Computed values

ordered NbW<sub>0.5</sub>Mo<sub>0.5</sub> [Cmm2, No. 35]
functional: PBE
atomic volume: 16.9 A^3/atom

PdAuSn<sub>4</sub>Sb<sub>4</sub> [C222, No. 21]
functional: MACE-MPA-0 (machine-learned potential)
atomic volume: 26.2 A^3/atom